First-principles data

Formula	Case	Functional	Remark	Shortest bond length Mo-Mo [Å]	Longest bond length Mo-Mo [Å]	Shortest bond length Mo-C (to the adsorbate) [Å]	Longest bond length Mo-C (to the adsorbate) [Å]	Bond length Mo-Ni (to the adsorbate) [Å]
clean Mo(110)	surface Mo atom (bonded to 10 Mo, and to 2 C and Ni of the adsorbate; 0.1 Å above the adsorbate-free surface's top heavy atom; one of 2 alike) beside reacted NiCp2 (split into C10H9Ni (on Mo) and H (on Mo)), coverage 0.89 per nm²	r2SCAN+rVV10	other products may be lower	2.71	3.20	2.39	2.44	2.75